First-principles data

TiN(111):NH (one NH in each N site of the next layer to grow), reaction N-H* + MoF6 → N-MoF5* + HF, 0.93 nm² cell, gas at 10 Pa / transition-state theory on r2SCAN+rVV10 (remark: not checked against measurements) / Arrhenius activation energy of desorption of the gaseous product (250 °C): 0.57 eV / log10 of the prefactor of desorption of the gaseous product in s⁻¹ (250 °C): 15.5 / log10 of the rate constant of desorption of the gaseous product in s⁻¹ (250 °C): 10.0
fluorine-functionalized amorphous HfO₂ at a coverage of 6.7 F/nm², reaction Mo(CO)6 → Mo(CO)5* + CO, 1.19 nm² cell, gas at 10 Pa / transition-state theory on r2SCAN+rVV10 (remark: not checked against measurements; one patch of a glass that a learned potential made; the slab has a lower form) / Arrhenius activation energy of desorption of the gaseous product (250 °C): 0.35 eV / log10 of the prefactor of desorption of the gaseous product in s⁻¹ (250 °C): 15.4 / log10 of the rate constant of desorption of the gaseous product in s⁻¹ (250 °C): 12.1
bare cubic TaN(100), distorted, reaction C2H3O2* → CH3* + CO2 at a full inhibitor layer of acetic acid (bound by AcOH → C2H3O2* + ½ H2; 5.2 per nm²), 1.54 nm² cell / transition-state theory on r2SCAN+rVV10 (remark: this method missed its lab check on layers' densities and losses; a structure isn't fully relaxed; the ideal slab's distortion is peculiar to this cell; with estimated vibrations) / Arrhenius activation energy of desorption of the gaseous product (250 °C): 0.69 eV / log10 of the prefactor of desorption of the gaseous product in s⁻¹ (250 °C): 15.9 / log10 of the rate constant of desorption of the gaseous product in s⁻¹ (250 °C): 9.3
non-crystalline SiO₂ with 4.1 surface OH groups per square nanometer, reaction C10H23OSi* + H* → C10H24OSi at a full inhibitor layer of (dimethylamino)dimethyl(octyl)silane (bound by SiMe2(nOct)(NMe2) + H* → SiC10H23* + C2H7N; 2.8 per nm²), 1.45 nm² cell / transition-state theory on r2SCAN+rVV10 (remark: this method missed its lab check on layers' densities and losses; one patch of a glass that a learned potential made; the slab has a lower form; with estimated vibrations) / Arrhenius activation energy of desorption of the gaseous product (250 °C): 1.04 eV / log10 of the prefactor of desorption of the gaseous product in s⁻¹ (250 °C): 19.5 / log10 of the rate constant of desorption of the gaseous product in s⁻¹ (250 °C): 9.4
native cobalt oxide, modelled as wurtzite CoO(0001) with 5.7 bridging OH/nm², reaction O-H* + Hf(NMe2)4 → O-Hf(NMe2)3* + HNMe2 (Hf(NMe2)4 = tetrakis(dimethylamido)hafnium) at a full inhibitor layer of 3-hexyne (bound by hexyne + H* → C6H11*; 2.8 per nm²), less one molecule per cell,, 1.40 nm² cell, gas at 10 Pa / transition-state theory on optB88-vdW//r2SCAN+rVV10 (remark: not checked against measurements; the separated products may be too high; this method nearly closes the oxide's gap; with estimated vibrations) / Arrhenius activation energy of desorption of the gaseous product (250 °C): 0.86 eV / log10 of the rate constant of desorption of the gaseous product in s⁻¹ (250 °C): 11.4
bare Co(0001), reaction C6H9* + H2 → hexyne + H* at a full inhibitor layer of 3-hexyne (bound by hexyne → C6H9* + ½ H2; 3.4 per nm²), 1.47 nm² cell, gas at 10 Pa / transition-state theory on optB88-vdW//r2SCAN+rVV10 (remark: r2SCAN+rVV10 missed its lab check on layers' densities and losses) / Arrhenius activation energy of desorption of the gaseous product (250 °C): 1.65 eV / log10 of the rate constant of desorption of the gaseous product in s⁻¹ (250 °C): 4.3
silicon (100)-(2×1) surface in which every dimer carries one NH₂ group and one hydrogen atom (NH₂ always on the same side of the row), reaction N-H* + MoO2Cl2 → N-MoO2Cl* + HCl, 1.18 nm² cell, gas at 10 Pa / transition-state theory on optB88-vdW//r2SCAN+rVV10 (remark: not checked against measurements; the adsorbed by-product has given its proton to another atom) / Arrhenius activation energy of desorption of the gaseous product (250 °C): 0.74 eV / log10 of the rate constant of desorption of the gaseous product in s⁻¹ (250 °C): 9.4
bare Cu(111), reaction [CH3O3S]* + Ru(tmm)(CO)3 → [CH3O3S]Ru(tmm)(CO)2* + CO (Ru(tmm)(CO)3 = tricarbonyl(trimethylenemethane)ruthenium) at a full inhibitor layer of methanesulfonic acid (bound by MeSO3H → CH3SO3* + ½ H2; 5.4 per nm²), 1.48 nm² cell, gas at 10 Pa / transition-state theory on rev-vdW-DF2//r2SCAN+rVV10 (remark: not checked against measurements; the reference layer relaxed to a lower form; with estimated vibrations) / Arrhenius activation energy of desorption of the gaseous product (250 °C): 0.18 eV / log10 of the rate constant of desorption of the gaseous product in s⁻¹ (250 °C): 12.7
AlN(0001), with NH2 on three in four of the top Al atoms and NH3 on the rest, carrying the product of N-H* + MoCp2H2 → N-MoH2(C5H5)* + CpH, reaction MoH2(C5H5)* + H2 → MoH3* + CpH, 1.00 nm² cell, gas at 10 Pa / transition-state theory on rev-vdW-DF2//r2SCAN+rVV10 (remark: not checked against measurements; the polar slab has an unscreened field; the precursor's own reaction is doubtful) / Arrhenius activation energy of desorption of the gaseous product (250 °C): 2.44 eV / log10 of the rate constant of desorption of the gaseous product in s⁻¹ (250 °C): -4.3
amorphous Si3N4 with 4.3 NH2 and 4.3 NH per nm², reaction [C2H3O2]* + MoCp2H2 → H* + [C2H3O2]MoH(C5H5)2 (MoCp2H2 = bis(cyclopentadienyl)dihydridomolybdenum) at a full inhibitor layer of acetic acid (bound by AcOH + NH2* → C2H3O2* + NH3; 4.3 per nm²), less one molecule per cell,, 1.16 nm² cell, gas at 10 Pa / transition-state theory on rev-vdW-DF2//r2SCAN+rVV10 (remark: not checked against measurements; its edge-sharing tetrahedra may be unusually reactive; one patch of a glass that a learned potential made; the slab has a lower form; with estimated vibrations) / Arrhenius activation energy of desorption of the gaseous product (250 °C): 0.90 eV / log10 of the rate constant of desorption of the gaseous product in s⁻¹ (250 °C): 11.0
hydroxylated monoclinic ZrO2(-111), with 4.5 bridging OH per nm², carrying the product of O-H* + RuCpEt(CO)2 → O-RuEt(CO)2* + CpH, reaction RuEt(CO)2* + H2 → RuH(CO)2* + C2H6, 1.33 nm² cell, gas at 10 Pa / transition-state theory on ωB97M-V//r2SCAN+rVV10 (remark: not checked against measurements; the reference surface relaxed to a lower form) / Arrhenius activation energy of desorption of the gaseous product (250 °C): 0.30 eV / log10 of the rate constant of desorption of the gaseous product in s⁻¹ (250 °C): 11.4
amorphous MoO₃ with 4.1 OH/nm² (model of the native oxide on Mo), reaction O-H* + Ru(EtCp)2 → O-Ru(EtCp)* + EtCpH (Ru(EtCp)2 = bis(ethylcyclopentadienyl)ruthenium) at a full inhibitor layer of (dimethylamino)trimethylsilane (bound by SiMe3(NMe2) + H* → SiC3H9* + C2H7N; 2.7 per nm²), less one molecule per cell,, 1.46 nm² cell, gas at 10 Pa / transition-state theory on HSE06-D3(BJ)//r2SCAN+rVV10 (remark: not checked against measurements; one patch of a glass that a learned potential made; with estimated vibrations) / Arrhenius activation energy of desorption of the gaseous product (250 °C): 1.25 eV / log10 of the rate constant of desorption of the gaseous product in s⁻¹ (250 °C): 6.6